ωB97X-D3(BJ) gives gaseous LiBr⁻ (doublet, anion of: lithium bromide) a Li Hirshfeld charge of -0.38 e, a Br Hirshfeld charge of -0.62 e, an integrated spin density on the Li atom (Hirshfeld partitioning) of 0.98 and an integrated spin density on the Br atom (Hirshfeld partitioning) of 0.02.
ωB97X-D3(BJ) predicts that gaseous LiCp⁺ (doublet, cation of: (cyclopentadienyl)lithium) has a Li Hirshfeld charge of 0.62 e, a Hirshfeld charge on the Cp ligand of 0.38 e, an integrated spin density on the Li atom (Hirshfeld partitioning) of 0.04 and a Cp spin population (Hirshfeld) of 0.96.